{"compound": "O11 P4 Sn1", "space_group": "Cmce", "method": "r²SCAN", "average net Bader charge per Sn atom [e]": 1.68, "average net Bader charge per P atom [e]": 3.86, "average net Bader charge per O atom [e]": -1.56}
{"compound": "Th2ScAl3", "space_group": "P63/mmc", "method": "r²SCAN", "average net Bader charge per Th atom [e]": 0.78, "average net Bader charge per Sc atom [e]": 1.23, "average net Bader charge per Al atom [e]": -0.93}
{"compound": "Ba2MgIr4Ge4", "space_group": "Cmcm", "method": "r²SCAN", "average net Bader charge per Ba atom [e]": 1.27, "average net Bader charge per Mg atom [e]": 1.54, "average net Bader charge per Ir atom [e]": -1.17, "average net Bader charge per Ge atom [e]": 0.15}
{"compound": "Fr2 S2 Te1", "space_group": "Cmc2_1", "method": "r2SCAN+rVV10", "average net Bader charge per Fr atom [e]": 0.79, "average net Bader charge per Te atom [e]": 0.36, "average net Bader charge per S atom [e]": -0.97}
{"compound": "Br1 K2 N3", "space_group": "P4/mbm", "method": "r²SCAN", "average net Bader charge per K atom [e]": 0.85, "average net Bader charge per N atom [e]": -0.29, "average net Bader charge per Br atom [e]": -0.84}
{"compound": "Ba2ZnF6", "space_group": "Cmce", "method": "r²SCAN", "average net Bader charge per Ba atom [e]": 1.72, "average net Bader charge per Zn atom [e]": 1.49, "average net Bader charge per F atom [e]": -0.82}
{"compound": "half-Heusler HoPtBi", "method": "r²SCAN", "average net Bader charge per Ho atom [e]": 1.67, "average net Bader charge per Pt atom [e]": -1.50, "average net Bader charge per Bi atom [e]": -0.17}
{"compound": "Bi1 In1 O3", "space_group": "R-3", "method": "r²SCAN", "average net Bader charge per Bi atom [e]": 1.92, "average net Bader charge per In atom [e]": 1.93, "average net Bader charge per O atom [e]": -1.28}
{"compound": "La1 Mn1 O6 Rb1 W1", "space_group": "P2_1", "method": "r2SCAN+U", "average net Bader charge per Rb atom [e]": 0.84, "average net Bader charge per La atom [e]": 2.20, "average net Bader charge per Mn atom [e]": 1.58, "average net Bader charge per W atom [e]": 3.16, "average net Bader charge per O atom [e]": -1.30}
{"compound": "In6 Mn6 Y1", "space_group": "Imm2", "method": "r²SCAN", "average net Bader charge per Y atom [e]": 1.59, "average net Bader charge per Mn atom [e]": 0.14, "average net Bader charge per In atom [e]": -0.41}
{"compound": "B4 Cu1 Li2 O10 Pb2", "space_group": "C2/c", "method": "r2SCAN+U", "average net Bader charge per Li atom [e]": 0.90, "average net Bader charge per Pb atom [e]": 1.40, "average net Bader charge per Cu atom [e]": 1.23, "average net Bader charge per B atom [e]": 2.41, "average net Bader charge per O atom [e]": -1.55}
{"compound": "Ag1 In1 Sc2", "space_group": "P4/mmm", "method": "r²SCAN", "average net Bader charge per Sc atom [e]": 1.48, "average net Bader charge per Ag atom [e]": -1.46, "average net Bader charge per In atom [e]": -1.49}
{"compound": "F10 Ra1 Zr2", "space_group": "C2/c", "method": "r²SCAN", "average net Bader charge per Ra atom [e]": 1.83, "average net Bader charge per Zr atom [e]": 2.88, "average net Bader charge per F atom [e]": -0.76}
{"compound": "Sc2PdSi", "space_group": "Amm2", "method": "r²SCAN", "average net Bader charge per Sc atom [e]": 1.58, "average net Bader charge per Pd atom [e]": -1.69, "average net Bader charge per Si atom [e]": -1.46}
{"compound": "RbNiH3", "space_group": "P63/mmc", "method": "r²SCAN", "average net Bader charge per Rb atom [e]": 0.80, "average net Bader charge per Ni atom [e]": 0.41, "average net Bader charge per H atom [e]": -0.40}
{"compound": "Cr1 W1 Zr1", "space_group": "Imma", "method": "r²SCAN", "average net Bader charge per Zr atom [e]": 1.40, "average net Bader charge per W atom [e]": -1.22, "average net Bader charge per Cr atom [e]": -0.18}
{"compound": "MnF3·3H2O", "space_group": "P21/c", "method": "r2SCAN+U+rVV10", "average net Bader charge per Mn atom [e]": 2.02, "average net Bader charge per O atom [e]": -1.26, "average net Bader charge per H atom [e]": 0.65, "average net Bader charge per F atom [e]": -0.73}
{"compound": "Ti2Co3Ga", "space_group": "P-3m1", "method": "r²SCAN", "average net Bader charge per Ti atom [e]": 1.36, "average net Bader charge per Co atom [e]": -0.89, "average net Bader charge per Ga atom [e]": -0.05}
{"compound": "Ca2 Sb2 Zn1", "space_group": "Ibam", "method": "r2SCAN+rVV10", "average net Bader charge per Ca atom [e]": 1.42, "average net Bader charge per Zn atom [e]": 0.10, "average net Bader charge per Sb atom [e]": -1.47}
{"compound": "C11H11BrO2S", "space_group": "Cc", "method": "r2SCAN+rVV10", "average net Bader charge per C atom [e]": 0.04, "average net Bader charge per H atom [e]": 0.07, "average net Bader charge per O atom [e]": -1.25, "average net Bader charge per S atom [e]": 1.38, "average net Bader charge per Br atom [e]": -0.10}
{"compound": "LaNi2ZnAl4", "space_group": "Immm", "method": "r²SCAN", "average net Bader charge per La atom [e]": 1.46, "average net Bader charge per Ni atom [e]": -2.75, "average net Bader charge per Zn atom [e]": -0.29, "average net Bader charge per Al atom [e]": 1.09}
{"compound": "Cu3 O8 P2", "space_group": "P-1", "method": "r²SCAN", "average net Bader charge per Cu atom [e]": 1.29, "average net Bader charge per P atom [e]": 3.87, "average net Bader charge per O atom [e]": -1.45}
{"compound": "Ga1 La5 Pd2", "space_group": "I4/mcm", "method": "r²SCAN", "average net Bader charge per La atom [e]": 1.03, "average net Bader charge per Pd atom [e]": -1.66, "average net Bader charge per Ga atom [e]": -1.83}
{"compound": "Dy1 S6 Sb2 Tl3", "space_group": "C2/m", "method": "r2SCAN+rVV10", "average net Bader charge per Tl atom [e]": 0.60, "average net Bader charge per Dy atom [e]": 1.93, "average net Bader charge per Sb atom [e]": 1.30, "average net Bader charge per S atom [e]": -1.05}